hexagonal BaAgAu intermetallic (P6̄m2) was studied in r2SCAN, where its average Ba Bader charge equals 1.33 e, its average Ag Bader charge equals -0.42 e and its average Au Bader charge equals -0.90 e.